DFT results

crystal	case	method	remark	result
C5H5 adsorbed on the Co/Si-terminated CoSi2(110) surface	1.21 nm² cell	RPBE//rev-vdW-DF2	not checked against measurements	mean formation energy per adsorbate at 0.8 per nm², against CH4(g) and H2(g) 6.56 eV; mean formation energy per adsorbate at 1.6 per nm², against CH4(g) and H2(g) 6.78 eV; mean formation energy per adsorbate at 2.5 per nm², against CH4(g) and H2(g) 6.86 eV; mean formation energy per adsorbate at 3.3 per nm², against CH4(g) and H2(g) 7.06 eV; mean formation energy per adsorbate at 4.1 per nm², against CH4(g) and H2(g) 7.35 eV
an adlayer of HCOO on Mo(110)	1.12 nm² cell	r2SCAN+rVV10//rev-vdW-DF2	-	average formation energy per adsorbate at a coverage of 0.9 nm⁻², relative to gas-phase H2O, CH4 and H2 -0.10 eV; average formation energy per adsorbate at a coverage of 2.7 nm⁻², relative to gas-phase H2O, CH4 and H2 -0.15 eV; average formation energy per adsorbate at a coverage of 3.6 nm⁻², relative to gas-phase H2O, CH4 and H2 -0.17 eV; average formation energy per adsorbate at a coverage of 7.1 nm⁻², relative to gas-phase H2O, CH4 and H2 -0.06 eV; average formation energy per adsorbate at a coverage of 8.0 nm⁻², relative to gas-phase H2O, CH4 and H2 0.26 eV; average formation energy per adsorbate at a coverage of 10.7 nm⁻², relative to gas-phase H2O, CH4 and H2 0.98 eV
adlayer of EtCp on Ni/Si-terminated NiSi(010) (axes b < a < c)	1.16 nm² cell	r2SCAN+rVV10//rev-vdW-DF2	not checked against measurements	mean formation energy per adsorbate at 0.9 per nm², against CH4(g) and H2(g) 5.75 eV; mean formation energy per adsorbate at 1.7 per nm², against CH4(g) and H2(g) 6.00 eV; mean formation energy per adsorbate at 2.6 per nm², against CH4(g) and H2(g) 6.08 eV; mean formation energy per adsorbate at 3.5 per nm², against CH4(g) and H2(g) 6.54 eV; mean formation energy per adsorbate at 4.3 per nm², against CH4(g) and H2(g) 7.13 eV
atomic iodine adsorbed as a layer on Ir(111)	1.03 nm² cell	RPBE//rev-vdW-DF2	-	mean formation energy per adsorbate at 6.8 per nm², against I2(g) -0.95 eV; mean formation energy per adsorbate at 7.8 per nm², against I2(g) -0.78 eV; mean formation energy per adsorbate at 8.7 per nm², against I2(g) -0.49 eV
an adlayer of atomic Si on Si-terminated ZrSi2(021) (axes c < a < b)	0.92 nm² cell	RPBE//rev-vdW-DF2	not checked against measurements; lies above a mixture of thinner and denser layers in rev-vdW-DF2	mean formation energy per adsorbate at 4.4 per nm², against SiH4(g) and H2(g) -0.16 eV; mean formation energy per adsorbate at 7.6 per nm², against SiH4(g) and H2(g) -0.09 eV; mean formation energy per adsorbate at 8.7 per nm², against SiH4(g) and H2(g) -0.04 eV; mean formation energy per adsorbate at 13.1 per nm², against SiH4(g) and H2(g) 0.02 eV
F/IrAl(110) adlayer system with atomic F on the mixed Al/Ir termination	1.02 nm² cell	RPBE//rev-vdW-DF2	not checked against measurements; the surface itself rearranges	mean formation energy per adsorbate at 3.9 per nm², against F2(g) -3.11 eV; mean formation energy per adsorbate at 5.9 per nm², against F2(g) -3.09 eV; mean formation energy per adsorbate at 7.8 per nm², against F2(g) -3.08 eV; mean formation energy per adsorbate at 9.8 per nm², against F2(g) -3.07 eV
CH2CHCH2 adlayer on Si-terminated RhSi(011), MnP structure type, axes chosen so that b < a < c	1.58 nm² cell	optB88-vdW//rev-vdW-DF2	not checked against measurements	mean formation energy per adsorbate at 0.6 per nm², against CH4(g) and H2(g) 2.11 eV; mean formation energy per adsorbate at 1.9 per nm², against CH4(g) and H2(g) 2.18 eV; mean formation energy per adsorbate at 2.5 per nm², against CH4(g) and H2(g) 2.21 eV; mean formation energy per adsorbate at 3.8 per nm², against CH4(g) and H2(g) 2.28 eV; mean formation energy per adsorbate at 4.4 per nm², against CH4(g) and H2(g) 2.31 eV; mean formation energy per adsorbate at 5.1 per nm², against CH4(g) and H2(g) 2.36 eV
adlayer of acac on Al-terminated θ-CuAl2(001)	1.46 nm² cell, acac: acetylacetonate	rev-vdW-DF2	not checked against measurements; the surface itself rearranges	average formation energy per adsorbate at a coverage of 1.4 nm⁻², relative to gas-phase CH4, H2O and H2 2.46 eV; average formation energy per adsorbate at a coverage of 2.7 nm⁻², relative to gas-phase CH4, H2O and H2 2.46 eV; average formation energy per adsorbate at a coverage of 3.4 nm⁻², relative to gas-phase CH4, H2O and H2 2.91 eV; average formation energy per adsorbate at a coverage of 4.1 nm⁻², relative to gas-phase CH4, H2O and H2 3.40 eV